HSE06 on r²SCAN+rVV10 geometries predicts that the 180° domain wall on (21-30) in wurtzite ZnS (an IDB* with a kink every 2½ cells, whose step moves those kinks, at -2% biaxial strain across the polar axis) (remark: not checked against measurements; small changes of the gap are unreliable) has a calculated VBM–CBM gap (of a single domain, on the supercell's k-mesh) of 3.36 eV, a calculated VBM–CBM gap (with the walls, on the supercell's k-mesh) of 3.41 eV, a valence band edge relative to the single-domain value of 0.00 eV and a conduction band edge energy referenced to the single-domain conduction band edge of 0.05 eV.
HSE06 on r²SCAN+rVV10 geometries predicts that the (100) 180° DW in polar Pca21-phase HfO<sub>2</sub> (half-cell-shifted polar layers with the tetragonal pattern kept, -3% in-plane biaxial strain, plane ⊥ polar axis) (remark: not checked against measurements) has a calculated VBM–CBM gap (of a single domain, on the supercell's k-mesh) of 6.04 eV, a calculated VBM–CBM gap (with the walls, on the supercell's k-mesh) of 5.99 eV, a valence band edge relative to the single-domain value of 0.07 eV and a conduction band edge energy referenced to the single-domain conduction band edge of 0.02 eV.
HSE06 on r²SCAN+rVV10 geometries gives NaCl-type MgO with 4 Be substituted for Mg per 16 formula units (one quasi-random supercell, (111)-oriented film, -2% epitaxial strain, P1 symmetry) (remark: not checked against measurements; for one orientation of the dopants) a calculated VBM–CBM gap of 6.54 eV.
DFT (PBEsol) predicts that vacancy-compensated Sc-doped HfO<sub>2</sub> (monoclinic, P21/c) with 12.5% Sc on cation sites and 3.12% vacancies on O sites (unstressed, disorder represented by a single Hf<sub>28</sub>Sc<sub>4</sub>O<sub>62</sub> quasirandom cell) (remark: not checked against measurements) has a calculated VBM–CBM gap (counting any defect levels) of 3.52 eV.
r²SCAN+rVV10 predicts that wurtzite GaN with Mg on 4.17% of the cation sites and Hf on 4.17% of the cation sites (stress-free, one quasi-random Ga44Mg2Hf2N48 cell) (remark: the same calculation in HSE06 missed its lab check) has a calculated VBM–CBM gap (counting any defect levels) of 2.38 eV.
DFT-LDA gives tetragonal (P42/nmc) ZrO2 with Si on 12.5% of the cation sites, with the dopants filling adjacent cation planes in turn, normal to the polar phase's b axis (stress-free, Zr28Si4O64 cell) (remark: not checked against measurements) a calculated VBM–CBM gap (counting any defect levels) of 3.88 eV.
HSE06 hybrid DFT gives Hf<sub>0.5</sub>Zr<sub>0.5</sub>O<sub>2</sub> (polar orthorhombic Pca2₁) doped with Eu on 18.8% of the cation sublattice and charge-balanced by vacancies on 4.69% of O sites (unstressed, disorder represented by a single Hf<sub>13</sub>Zr<sub>13</sub>Eu<sub>6</sub>O<sub>61</sub> quasirandom cell) (remark: not checked against measurements; the polar phase is strongly distorted; a more distorted form of the stress-free polar phase is lower; 4f levels left out) a calculated VBM–CBM gap (counting any defect levels) of 5.37 eV.
DD-PBE0 on r²SCAN+rVV10 geometries gives rutile-structured TiO<sub>2</sub> (I-4 structure, constrained to the MoO<sub>2</sub> lattice in the (001) film plane) (remark: not checked against measurements) a calculated VBM–CBM gap of 3.68 eV.